Simulation summary

- hafnium disilicide (Cmcm, no. 63), 0.2 at.% excess Si: RPBE + transition-state theory with r2SCAN vibrations (remark: the same calculation in r2SCAN missed its lab check on diffusion in compounds; a lower path may exist) Ea of the formula-unit net-transport diffusivity (not tracer) at 300 °C, ∥ a 3.34 eV, log10 of the mass-transport (not tracer) diffusion coefficient of whole formula units in cm²/s at 100 °C along the a axis -46.4, log10 of the mass-transport (not tracer) diffusion coefficient of whole formula units in cm²/s at 300 °C along the a axis -30.6, log10 of the mass-transport (not tracer) diffusion coefficient of whole formula units in cm²/s at 400 °C along the a axis -26.2
- AlCu3 (Pmmn, no. 59), 0.2 at.% excess Al, with the a axis shorter than b: PBEsol + transition-state theory with r2SCAN vibrations (remark: the same calculation in r2SCAN missed its lab check on diffusion in compounds; leaves out a mechanism that could be faster; a lower path may exist) Ea of the formula-unit net-transport diffusivity (not tracer) at 300 °C, ∥ a 1.76 eV, log10 of the mass-transport (not tracer) diffusion coefficient of whole formula units in cm²/s at 100 °C along the a axis -27.5, log10 of the mass-transport (not tracer) diffusion coefficient of whole formula units in cm²/s at 300 °C along the a axis -19.2, log10 of the mass-transport (not tracer) diffusion coefficient of whole formula units in cm²/s at 400 °C along the a axis -16.9
- zirconium trialuminide (I4/mmm, no. 139), 0.2 at.% excess Zr, D023 structure: r2SCAN + transition-state theory with r2SCAN vibrations (remark: this method missed its lab check on diffusion in compounds; a lower path may exist) in-plane (basal) diffusion activation energy Q at 300 °C for net transport of entire formula units (not tracer diffusion) 2.35 eV, common logarithm of the basal-plane net-transport diffusivity (not the tracer value) of whole formula units in cm²/s at 100 °C -35.8, common logarithm of the basal-plane net-transport diffusivity (not the tracer value) of whole formula units in cm²/s at 300 °C -24.7, common logarithm of the basal-plane net-transport diffusivity (not the tracer value) of whole formula units in cm²/s at 400 °C -21.7, D0 for net transport of whole formula units (not tracer), ⟂ c 9e-05 cm²/s, ΔV* of the net-transport diffusivity of whole formula units (not tracer), in the basal plane 0.83 atomic volumes
- AlHf (Cmcm, no. 63), stoichiometric crystal: r2SCAN + transition-state theory with r2SCAN vibrations (remark: this method missed its lab check on diffusion in compounds; a lower path may exist) Ea of the formula-unit net-transport diffusivity (not tracer) at 300 °C, ∥ a 4.81 eV, log10 of the mass-transport (not tracer) diffusion coefficient of whole formula units in cm²/s at 100 °C along the a axis -64.5, log10 of the mass-transport (not tracer) diffusion coefficient of whole formula units in cm²/s at 300 °C along the a axis -41.8, log10 of the mass-transport (not tracer) diffusion coefficient of whole formula units in cm²/s at 400 °C along the a axis -35.5, D0,a(formula unit), net transport, not tracer 3 cm²/s, ΔV* for diffusion of whole formula units ∥ a (net transport, not tracer) 0.80 atomic volumes
- LaSi2 (I41/amd), 0.2 at.% excess La: PBEsol + transition-state theory with r2SCAN vibrations (remark: the same calculation in r2SCAN missed its lab check on diffusion in compounds; leaves out a mechanism that could be faster; a lower path may exist) activation energy for net-transport (non-tracer) diffusion of whole formula units along the c axis at 300 °C 3.13 eV, log10 Dc of whole formula units (Dc in cm²/s, net transport along c, not tracer) at 100 °C -48.4, log10 Dc of whole formula units (Dc in cm²/s, net transport along c, not tracer) at 300 °C -33.7, log10 Dc of whole formula units (Dc in cm²/s, net transport along c, not tracer) at 400 °C -29.6
- zirconium disilicide (Cmcm, no. 63), 0.2 at.% excess Zr: r2SCAN + transition-state theory with r2SCAN vibrations (remark: this method missed its lab check on diffusion in compounds; a lower path may exist) activation energy for net-transport (non-tracer) diffusion of whole formula units along the c axis at 300 °C 2.04 eV, log10 Dc of whole formula units (Dc in cm²/s, net transport along c, not tracer) at 100 °C -35.1, log10 Dc of whole formula units (Dc in cm²/s, net transport along c, not tracer) at 300 °C -25.5, log10 Dc of whole formula units (Dc in cm²/s, net transport along c, not tracer) at 400 °C -22.8, D0 for net transport of whole formula units (not tracer), ∥ c 3e-08 cm²/s, activation volume of the effective mass-transport diffusion coefficient of complete formula units, non-tracer, ∥ c -1.43 atomic volumes
- titanium disilicide (Fddd, no. 70), stoichiometric crystal, with a the shortest axis and c the longest: PBEsol + transition-state theory with r2SCAN vibrations (remark: the same calculation in r2SCAN missed its lab check on diffusion in compounds; leaves out a mechanism that could be faster; a lower path may exist) activation energy for net-transport (non-tracer) diffusion of whole formula units along the c axis at 300 °C 5.09 eV, log10 Dc of whole formula units (Dc in cm²/s, net transport along c, not tracer) at 100 °C -66.9, log10 Dc of whole formula units (Dc in cm²/s, net transport along c, not tracer) at 300 °C -43.0, log10 Dc of whole formula units (Dc in cm²/s, net transport along c, not tracer) at 400 °C -36.3
- rhodium silicide (Pnma, no. 62), stoichiometric crystal: PBEsol + transition-state theory with r2SCAN vibrations (remark: the same calculation in r2SCAN missed its lab check on diffusion in compounds; a lower path may exist) activation energy for net-transport (non-tracer) diffusion of whole formula units along the c axis at 300 °C 5.13 eV, log10 Dc of whole formula units (Dc in cm²/s, net transport along c, not tracer) at 100 °C -66.1, log10 Dc of whole formula units (Dc in cm²/s, net transport along c, not tracer) at 300 °C -41.9, log10 Dc of whole formula units (Dc in cm²/s, net transport along c, not tracer) at 400 °C -35.2
- Hf2Si (I4/mcm), stoichiometric crystal: r2SCAN + transition-state theory with r2SCAN vibrations (remark: this method missed its lab check on diffusion in compounds; a lower path may exist) in-plane (basal) diffusion activation energy Q at 300 °C for net transport of entire formula units (not tracer diffusion) 6.31 eV, common logarithm of the basal-plane net-transport diffusivity (not the tracer value) of whole formula units in cm²/s at 100 °C -84.1, common logarithm of the basal-plane net-transport diffusivity (not the tracer value) of whole formula units in cm²/s at 300 °C -54.4, common logarithm of the basal-plane net-transport diffusivity (not the tracer value) of whole formula units in cm²/s at 400 °C -46.1, D0 for net transport of whole formula units (not tracer), ⟂ c 10 cm²/s, ΔV* of the net-transport diffusivity of whole formula units (not tracer), in the basal plane 0.63 atomic volumes
- diplatinum silicide (I4/mmm, no. 139), 0.2 at.% excess Si: RPBE + transition-state theory with r2SCAN vibrations (remark: the same calculation in r2SCAN missed its lab check on diffusion in compounds; a lower path may exist) in-plane (basal) diffusion activation energy Q at 300 °C for net transport of entire formula units (not tracer diffusion) 1.32 eV, common logarithm of the basal-plane net-transport diffusivity (not the tracer value) of whole formula units in cm²/s at 100 °C -21.3, common logarithm of the basal-plane net-transport diffusivity (not the tracer value) of whole formula units in cm²/s at 300 °C -15.1, common logarithm of the basal-plane net-transport diffusivity (not the tracer value) of whole formula units in cm²/s at 400 °C -13.3
- Al2Y (Fd-3m, no. 227), 0.2 at.% excess Y: PBEsol + transition-state theory with r2SCAN vibrations (remark: the same calculation in r2SCAN missed its lab check on diffusion in compounds; a lower path may exist) Arrhenius activation energy of the mass-transport diffusion coefficient of complete formula units (not a tracer coefficient) at 300 °C 1.95 eV, common logarithm of the net-transport formula-unit diffusivity (not a tracer diffusivity) in cm²/s at 100 °C -30.7, common logarithm of the net-transport formula-unit diffusivity (not a tracer diffusivity) in cm²/s at 300 °C -21.5, common logarithm of the net-transport formula-unit diffusivity (not a tracer diffusivity) in cm²/s at 400 °C -19.0
- Al2Ti (Cmmm, no. 65), 0.2 at.% excess Ti, with the a axis shorter than b: RPBE + transition-state theory with r2SCAN vibrations (remark: the same calculation in r2SCAN missed its lab check on diffusion in compounds; a lower path may exist) local Arrhenius slope −kB ∂ln D/∂(1/T) at 300 °C for net-transport, non-tracer D of whole formula units along b 2.77 eV, common logarithm of the b-axis net-transport diffusivity (not the tracer value) of whole formula units in cm²/s at 100 °C -40.7, common logarithm of the b-axis net-transport diffusivity (not the tracer value) of whole formula units in cm²/s at 300 °C -27.6, common logarithm of the b-axis net-transport diffusivity (not the tracer value) of whole formula units in cm²/s at 400 °C -24.0
- AlPt (P213, no. 198), 0.2 at.% excess Al: PBEsol + transition-state theory with r2SCAN vibrations (remark: the same calculation in r2SCAN missed its lab check on diffusion in compounds; a lower path may exist) Arrhenius activation energy of the mass-transport diffusion coefficient of complete formula units (not a tracer coefficient) at 300 °C 2.78 eV, common logarithm of the net-transport formula-unit diffusivity (not a tracer diffusivity) in cm²/s at 100 °C -42.3, common logarithm of the net-transport formula-unit diffusivity (not a tracer diffusivity) in cm²/s at 300 °C -29.2, common logarithm of the net-transport formula-unit diffusivity (not a tracer diffusivity) in cm²/s at 400 °C -25.6
- Al2Ca (Fd-3m), 0.2 at.% excess Al: r2SCAN + transition-state theory with r2SCAN vibrations (remark: this method missed its lab check on diffusion in compounds; a lower path may exist) Arrhenius activation energy of the mass-transport diffusion coefficient of complete formula units (not a tracer coefficient) at 300 °C 1.66 eV, common logarithm of the net-transport formula-unit diffusivity (not a tracer diffusivity) in cm²/s at 100 °C -29.1, common logarithm of the net-transport formula-unit diffusivity (not a tracer diffusivity) in cm²/s at 300 °C -21.5, common logarithm of the net-transport formula-unit diffusivity (not a tracer diffusivity) in cm²/s at 400 °C -19.0, pre-exponential term in the Arrhenius fit of the net-transport diffusivity of entire formula units (not a tracer diffusivity) 1e-07 cm²/s, activation volume for net-transport (non-tracer) diffusion of whole formula units 1.25 atomic volumes
- YSi (Cmcm), stoichiometric crystal: r2SCAN + transition-state theory with r2SCAN vibrations (remark: this method missed its lab check on diffusion in compounds; a lower path may exist) activation energy for net-transport (non-tracer) diffusion of whole formula units along the c axis at 300 °C 4.24 eV, log10 Dc of whole formula units (Dc in cm²/s, net transport along c, not tracer) at 100 °C -57.5, log10 Dc of whole formula units (Dc in cm²/s, net transport along c, not tracer) at 300 °C -37.5, log10 Dc of whole formula units (Dc in cm²/s, net transport along c, not tracer) at 400 °C -32.0, D0 for net transport of whole formula units (not tracer), ∥ c 0.6 cm²/s, activation volume of the effective mass-transport diffusion coefficient of complete formula units, non-tracer, ∥ c 1.18 atomic volumes
- Al8Mo3 (C2/m, no. 12), stoichiometric crystal, cell with β = 101°: RPBE + transition-state theory with r2SCAN vibrations (remark: the same calculation in r2SCAN missed its lab check on diffusion in compounds; a lower path may exist) activation energy for net-transport (non-tracer) diffusion of whole formula units along the c axis at 300 °C 4.66 eV, log10 Dc of whole formula units (Dc in cm²/s, net transport along c, not tracer) at 100 °C -62.8, log10 Dc of whole formula units (Dc in cm²/s, net transport along c, not tracer) at 300 °C -40.9, log10 Dc of whole formula units (Dc in cm²/s, net transport along c, not tracer) at 400 °C -34.8
- Al5Mo (R-3c, no. 167), 0.2 at.% excess Mo: PBEsol + transition-state theory with r2SCAN vibrations (remark: the same calculation in r2SCAN missed its lab check on diffusion in compounds; a lower path may exist) in-plane (basal) diffusion activation energy Q at 300 °C for net transport of entire formula units (not tracer diffusion) 2.11 eV, common logarithm of the basal-plane net-transport diffusivity (not the tracer value) of whole formula units in cm²/s at 100 °C -31.6, common logarithm of the basal-plane net-transport diffusivity (not the tracer value) of whole formula units in cm²/s at 300 °C -21.7, common logarithm of the basal-plane net-transport diffusivity (not the tracer value) of whole formula units in cm²/s at 400 °C -18.9
- TiSi (Pnma), stoichiometric crystal: PBEsol + transition-state theory with r2SCAN vibrations (remark: the same calculation in r2SCAN missed its lab check on diffusion in compounds; leaves out a mechanism that could be faster; a lower path may exist) local Arrhenius slope −kB ∂ln D/∂(1/T) at 300 °C for net-transport, non-tracer D of whole formula units along b 5.21 eV, common logarithm of the b-axis net-transport diffusivity (not the tracer value) of whole formula units in cm²/s at 100 °C -70.1, common logarithm of the b-axis net-transport diffusivity (not the tracer value) of whole formula units in cm²/s at 300 °C -45.5, common logarithm of the b-axis net-transport diffusivity (not the tracer value) of whole formula units in cm²/s at 400 °C -38.7
- vanadium trialuminide (I4/mmm, no. 139), 0.2 at.% excess Al, D022 structure: PBEsol + transition-state theory with r2SCAN vibrations (remark: the same calculation in r2SCAN missed its lab check on diffusion in compounds; a lower path may exist; uses lower magnetic states in which it wasn't relaxed) activation energy for net-transport (non-tracer) diffusion of whole formula units along the c axis at 300 °C 4.78 eV, log10 Dc of whole formula units (Dc in cm²/s, net transport along c, not tracer) at 100 °C -63.6, log10 Dc of whole formula units (Dc in cm²/s, net transport along c, not tracer) at 300 °C -41.1, log10 Dc of whole formula units (Dc in cm²/s, net transport along c, not tracer) at 400 °C -34.8
- Zr2Si (I4/mcm), 0.2 at.% excess Si: r2SCAN + transition-state theory with r2SCAN vibrations (remark: this method missed its lab check on diffusion in compounds; a lower path may exist) in-plane (basal) diffusion activation energy Q at 300 °C for net transport of entire formula units (not tracer diffusion) 4.67 eV, common logarithm of the basal-plane net-transport diffusivity (not the tracer value) of whole formula units in cm²/s at 100 °C -64.1, common logarithm of the basal-plane net-transport diffusivity (not the tracer value) of whole formula units in cm²/s at 300 °C -42.5, common logarithm of the basal-plane net-transport diffusivity (not the tracer value) of whole formula units in cm²/s at 400 °C -36.4, D0 for net transport of whole formula units (not tracer), ⟂ c 0.03 cm²/s, ΔV* of the net-transport diffusivity of whole formula units (not tracer), in the basal plane 1.09 atomic volumes
- AlCu (C2/m, no. 12), 0.2 at.% excess Cu, cell with β = 125°: r2SCAN + transition-state theory with r2SCAN vibrations (remark: this method missed its lab check on diffusion in compounds; leaves out a mechanism that could be faster; a lower path may exist) local Arrhenius slope −kB ∂ln D/∂(1/T) at 300 °C for net-transport, non-tracer D of whole formula units along b 1.69 eV, common logarithm of the b-axis net-transport diffusivity (not the tracer value) of whole formula units in cm²/s at 100 °C -24.9, common logarithm of the b-axis net-transport diffusivity (not the tracer value) of whole formula units in cm²/s at 300 °C -16.9, common logarithm of the b-axis net-transport diffusivity (not the tracer value) of whole formula units in cm²/s at 400 °C -14.7, pre-exponential factor of the net-transport (non-tracer) diffusion coefficient of whole formula units along the b axis 0.007 cm²/s, activation volume of the effective mass-transport diffusion coefficient of complete formula units, non-tracer, ∥ b 0.07 atomic volumes
- Al3Ni5 (Cmmm, no. 65), 0.2 at.% excess Al, with the a axis shorter than b: PBEsol + transition-state theory with r2SCAN vibrations (remark: the same calculation in r2SCAN missed its lab check on diffusion in compounds; a lower path may exist) local Arrhenius slope −kB ∂ln D/∂(1/T) at 300 °C for net-transport, non-tracer D of whole formula units along b 3.04 eV, common logarithm of the b-axis net-transport diffusivity (not the tracer value) of whole formula units in cm²/s at 100 °C -43.7, common logarithm of the b-axis net-transport diffusivity (not the tracer value) of whole formula units in cm²/s at 300 °C -29.4, common logarithm of the b-axis net-transport diffusivity (not the tracer value) of whole formula units in cm²/s at 400 °C -25.4
- iridium monosilicide (Pnma, no. 62), stoichiometric crystal: RPBE + transition-state theory with r2SCAN vibrations (remark: the same calculation in r2SCAN missed its lab check on diffusion in compounds; the perfect crystal would probably distort at 0 K; a lower path may exist; the crystal distorts easily, so it may depend on the cell; may not be converged with the cell's size) Ea of the formula-unit net-transport diffusivity (not tracer) at 300 °C, ∥ a 3.80 eV, log10 of the mass-transport (not tracer) diffusion coefficient of whole formula units in cm²/s at 100 °C along the a axis -53.6, log10 of the mass-transport (not tracer) diffusion coefficient of whole formula units in cm²/s at 300 °C along the a axis -35.7, log10 of the mass-transport (not tracer) diffusion coefficient of whole formula units in cm²/s at 400 °C along the a axis -30.8
- vanadium disilicide (P6222, no. 180), stoichiometric crystal: r2SCAN + transition-state theory with r2SCAN vibrations (remark: this method missed its lab check on diffusion in compounds; leaves out a mechanism that could be faster; a lower path may exist; uses lower magnetic states in which it wasn't relaxed) in-plane (basal) diffusion activation energy Q at 300 °C for net transport of entire formula units (not tracer diffusion) 6.85 eV, common logarithm of the basal-plane net-transport diffusivity (not the tracer value) of whole formula units in cm²/s at 100 °C -90.8, common logarithm of the basal-plane net-transport diffusivity (not the tracer value) of whole formula units in cm²/s at 300 °C -58.5, common logarithm of the basal-plane net-transport diffusivity (not the tracer value) of whole formula units in cm²/s at 400 °C -49.6, D0 for net transport of whole formula units (not tracer), ⟂ c 50 cm²/s, ΔV* of the net-transport diffusivity of whole formula units (not tracer), in the basal plane 1.34 atomic volumes